Simulation summary

PBEsol on r2SCAN+rVV10 geometries run on freestanding Hf₀.₅Zr₀.₅O₂ membrane with (110) faces and 6 cation layers, derived from the tetragonal P42/nmc polymorph, Miller indices referred to a 3.6 × 3.6 × 5.2 Å cell, alternating Hf and Zr planes, 4 H₂O adsorbed per 26 Å² cell on each surface (remark: not checked against measurements; some molecules are loosely bound and turn easily; sensitive to the arrangement of H) finished: magnitude of the difference between its faces' vacuum levels = 0.01 eV
HSE06 hybrid DFT run on baddeleyite-type HfO₂, P substitutional on Hf (P_Hf), charge 0, spin 1/2, about C1 symmetry, nucleus: O with 1 P at 1.57 Å and 2 Hf at 2.22 to 2.26 Å, 1.57 Å from the atom with the most spin (remark: this charge is never the stable one) finished: principal ¹⁷O hyperfine value (smallest in size) = -20.3 MHz, principal ¹⁷O hyperfine value (middle in size) = -21.2 MHz, principal ¹⁷O hyperfine value (largest in size) = -71.0 MHz, core-polarization part of the isotropic ¹⁷O hyperfine coupling = 13.1 MHz